Computed values

## trigonal SiC (silicon carbide) (No. 156), sulfur at the carbon position (site 2 of 5), 1-in-20 replacement
PBEsol+D3(BJ) results
remark: doubtful: it includes the strain energy of another functional's geometry
substitution energy E_sub: 1.8 eV

## scheelite-type scandium vanadate, titanium at the vanadium position, 1-in-8 replacement
r²SCAN results
substitution energy E_sub: 0.5 eV

## monoclinic Ca2ZrSnP2N2 (No. 10)
MACE-MPA-0 (machine-learned potential) results
E_form: -0.6 eV per atom

## tetragonal MgGa2Se4 (magnesium gallium selenide) (No. 111)
SevenNet-0 (machine-learned potential) results
elastic tensor component C44: 21.95 GPa
Poisson's ratio νH in the Hill approximation: 0.283
longitudinal wave speed cL in a polycrystal: 3.766 km s⁻¹
transverse acoustic velocity vT in polycrystalline form: 2.071 km s⁻¹
θD from elastic constants: 231.1 K

## V2NiRu7Si6 (Fmm2)
PET-OMat-S (machine-learned potential) results
transverse acoustic velocity vT in polycrystalline form: 3.074 km s⁻¹
θD from elastic constants: 440.2 K

## cubic Rb2MnHgCl6 (No. 225)
r²SCAN+rVV10 results
remark: not the ground state
volume per atom: 27 Å3/atom

## monoclinic ScBiS2 (No. 15), (010) face, 7.3 Å thick
GGA-PBEsol results
remark: doubtful
WF: 4.0 eV

## BeGeSb2 (I-42d), (110) surface, 8.2 Å film
PET-OMat-S (machine-learned potential) results
surface energy σ: 0.7 J/m2